At the r²SCAN on HSE06 geometries level, a vacancy of O in rutile TiO2 (P42/mnm) (charge 0, spin 1, about C1 symmetry, nucleus: Ti with 6 O at 1.98 to 2.05 Å, 7.52 Å from the atom with the most spin) (remark: hardly checked against measurements for such a metal; much of the isotropic part may be the PAW potential's error; the orbital term is left out, and may be large; in a test radical the isotropic part was over 25% off the all-electron value) shows an A_iso(⁴⁷Ti) of 4.95 MHz.